DFT results

compound; symmetry; theory; volume by a learned potential, on a structure that it relaxed and DFT didn't [Å³ per atom]; formation energy by a learned potential, on a structure that it relaxed and DFT didn't [eV per atom]; energy above rivals by a learned potential, on a structure that it relaxed and DFT didn't [meV per atom]
La-Zr-Ru-Sn compound LaZr₂RuSn; P4/nmm; a learned potential, on a structure that the potential relaxed and DFT didn't; 24.06; -0.630; 66
Ba-La-Pt-In compound Ba₄LaPt₂In; I4/mcm; a learned potential, on a structure that the potential relaxed and DFT didn't; 34.98; -0.543; 95
TaGeAs; P4/nmm; a learned potential, on a structure that the potential relaxed and DFT didn't; 16.71; -0.442; 16
rubidium barium bismuth fluoride (RbBaBiF₆); Cm; a learned potential, on a structure that the potential relaxed and DFT didn't; 18.28; -3.127; 23